Calculated properties

Formula & Case & Theory & Remark & Ground-state Bader charge of Al [e] & Al Bader charge (core-hole state, incl. hole charge) [e] \\
\hline
(1$\bar{1}$02) face of alpha-phase Al$_2$O$_3$, hydroxylated to 4.1 terminally bound and 4.1 bridge-bonded OH per nm² & surface Al atom (bonded to 5 O, and to F of the adsorbate; 1.6 Å below the adsorbate-free surface's top heavy atom) beside reacted HF (split into F (on Al) and H (on O)), 0.82 nm⁻² coverage & r2SCAN on r2SCAN+rVV10 geometries & other products may be lower & 2.52 & 2.99 \\